- K3Cd3OCl8 in P1, middle pair: HSE (remark: doubtful) calculated widest band gap in the vicinity of the Fermi level 2.705 eV
- AlNi4 in Imma, (001) surface plane, 5.9 Å film: HSE calculated band gap 0.00 eV
- In4TeS3 in Fmm2: HISS calculated band gap 0.60 eV
- Al2HfIr in Cmcm, (010) surface plane, 14.3 Å film: GGA-PBEsol workfunction 3.73 eV
- Hf3ZrNi4Au2 in Amm2: PET-OMat-S (machine-learned potential) polycrystalline transverse sound velocity 2.174 km/s, θD^el 286.8 K
- Hf2SnSSe5 in Cm: HISS me* 0.43 mₑ
- As2Ni4Sb2Zr3 in Fmm2, neutral antimony vacancy defect (Vac_Sb), 33-atom cell, from the pure elements: r²SCAN defect formation energy 4.41 eV
- CuLi2S4Sb in Pc: PET-OMAD-S (machine-learned potential) polycrystalline transverse sound velocity 2.143 km/s, θD^el 260.9 K